DFT results

The reaction O-SiMe2(NMe2)* + NH2 → O-SiMe2(NMeCH2)* + NH3 (hydrogen abstraction by a radical; following O-H* + SiMe2(NMe2)2 → O-SiMe2(NMe2)* + HNMe2; the grafted Si is bonded to one O of the surface) on α-cristobalite SiO2(101) with 4.9 single silanols per nm² (1.63 nm² cell) was studied in r2SCAN+rVV10 (remark: not checked against measurements), where its adsorption energy before reaction (negative if bound) equals -0.11 eV, its E_rxn (separated products vs. separated reactants) equals -0.60 eV, its reaction energy ΔE, separated reactants → adsorbed products (before desorption) equals -0.76 eV and its energy of desorption of the gaseous product equals 0.16 eV. Within HSE06-D3(BJ)//r2SCAN+rVV10, the etch step H(g) → H (on the site's own Si), with the surface's Si-Si (the named bond) parted, which frees SiH2(OH)2 (the first reaction of H• near the Si-Si back bond of (*Si)SiH(OH)2) on mono-H-terminated Si(111), one H per top-layer Si (1.15 nm² cell) (remark: not checked against measurements) is found to have an adsorption energy before reaction (negative if bound) of 0.05 eV.